Compound, Space group, Case, Functional, Remark, Result
Ba2Au5Sb3, P-4m2, -, MS0, -, mean density of states in a window of roughly ±0.4 eV centred on EF 0.331 states/eV per atom
Zr2TaSe6, -, "neutral Zr vacancy in a sheet, 36-atom cell", PBEsol, -, mean density of states in a window of roughly ±0.4 eV centred on EF 0.212 states/eV per atom
LaAg2Zn, R-3m, "(10-10) slab, film thickness 7.9 Å", PBEsol, "doubtful: the cells may differ in a second way, such as a distortion that only some of them made, so their differences needn't come from the stated change", work function φ 3.41 eV
Ir3Zn2, R-3m, "(10-11) slab, film thickness 9.4 Å", LDA, -, work function φ 5.22 eV
Cs2PtF4Cl2, I4/mmm, "(100) slab, film thickness 10.4 Å", r²SCAN, -, surface energy σ 0.18 J/m²
Cu2SnBi, P-3m1, -, r²SCAN, -, volume per atom 20.0 Å^3/atom
TiAu4, C2/m, "point defect Sb_{Au}, 1/24 substitution", r²SCAN, -, substitution energy E_sub 1.55 eV
Ti3TaPt2Al6, Imm2, -, PBEsol, -, mean density of states in a window of roughly ±0.4 eV centred on EF 0.632 states/eV per atom
Sc4InBiO, P21/m, "point defect Ta_{Sc} (site 1 of 3), 1/16 substitution", r²SCAN, -, a-axis length 6.110 angstrom; unit-cell parameter b 6.098 angstrom; lattice constant c 8.235 angstrom; avg. dopant–NN distance 2.486 angstrom; lattice volume change on a per-atom basis -1.349 %
Zr6CO2, P-31m, -, N12, -, mean density of states in a window of roughly ±0.2 eV centred on EF 0.914 states/eV per atom
Ti2Nb2CN3, P4mm, -, SCAN+rVV10, -, mean density of states in a window of roughly ±0.4 eV centred on EF 0.424 states/eV per atom
YZrAs, I4/mmm, "point defect Y_{i}^×, 30-atom supercell, referenced to the pure elements", PET-MAD-S 1.6 (machine-learned potential), -, defect formation enthalpy ΔHf 4.92 eV
In5GaSe3S3, Cm, "sheet, N = 2 layers", HSE06+D3, doubtful, IP 6.32 eV
CrRu2, C2/m, "(100) slab, film thickness 18.5 Å", r2SCAN+rVV10, -, work function φ 4.50 eV
TiRhPtAu, I-4m2, "(100) slab, film thickness 7.9 Å", HSE06, -, mean density of states in a window of roughly ±0.2 eV centred on EF 0.399 states/eV per atom
YScFe2CGe2, Cm, "point defect Fe_{C}^×, 28-atom supercell, referenced to the pure elements", HSE06, doubtful: it includes the strain energy of another functional's geometry, defect formation enthalpy ΔHf 3.88 eV
barium iron niobate, P4/mmm, "point defect Fe_{Nb}^×, 40-atom simulation cell", optB88-vdW, not the ground state, mean density of states in a window of roughly ±0.4 eV centred on EF 0.236 states/eV per atom; spin polarization near the Fermi level -26.26 %; total spin magnetic moment of the cell 20.89 Bohr magnetons; maximum spin magnetic moment on a single atom 3.744 Bohr magnetons
CdHg6SeTeS5, Cm, -, r²SCAN, -, crystal density 7.228 g/cc; mean distance to the closest neighbouring atom 2.581 angstrom; a-axis length 30.54 angstrom; unit-cell parameter b 4.278 angstrom; lattice constant c 6.036 angstrom; conventional-cell β 101.3 deg
NiC2N2SeS, Cm, -, PBEsol+DMFT, -, computed bandgap 2.44 eV
chromium nitride, I4/m, "point defect W_{Cr}, 1/12 substitution", HSE06, "doubtful: the cells may differ in a second way, such as a distortion that only some of them made, so their differences needn't come from the stated change", mean density of states in a window of roughly ±0.4 eV centred on EF 0.372 states/eV per atom
SmNi2Si2, I4/mmm, "(100) surface, 4.0 Å film", PET-OMat-S (machine-learned potential), -, surface energy σ 1.56 J/m²
CaNiGa2, Cmcm, "(110) slab, film thickness 7.4 Å", r2SCAN+SOC, doubtful: it includes the strain energy of another functional's geometry, surface energy σ 1.22 J/m²
Fe7Ni2, P-3m1, "(0001) surface, 14.6 Å film", PBEsol, -, work function φ 4.08 eV
RhCo7, P-6m2, "point defect Ir_{Co} (site 1 of 3), 1/21 substitution", optB88-vdW, doubtful: it includes the strain energy of another functional's geometry, substitution energy E_sub 0.04 eV
ordered Sr0.2Ca0.8S, C2/m, "(010) slab, film thickness 8.1 Å", HSE06, -, electron affinity 1.77 eV
CsLi3Nb4S12, Im-3, -, PBEsol+DMFT, -, largest persistent d-electron local moment in the paramagnet 0.031 Bohr magnetons; max. d-shell μ_inst 1.652 Bohr magnetons
MgSnSi2O6, R3, "sheet, N = 3 layers", PBEsol+D3(BJ), doubtful, IP 2.71 eV
In2AlPSb2, P3m1, -, r²SCAN, -, a-axis length 4.385 angstrom; lattice constant c 21.63 angstrom
CdSiPAs, Cc, "(010) slab, film thickness 12.2 Å", HISS, -, IP 5.95 eV
V2Ru3Ir3, Pm, -, BLYP, -, mean density of states in a window of roughly ±0.4 eV centred on EF 0.960 states/eV per atom
Y3RhAl3Sn2, P31m, -, r²SCAN, -, mean density of states in a window of roughly ±0.4 eV centred on EF 0.326 states/eV per atom
CaCu4Zn4, -, "(101) film, roughly 11 angstroms thick, using the ordered phase's crystallographic axes, outermost copper atoms replaced by gold", HSE06, -, computed bandgap 0.00 eV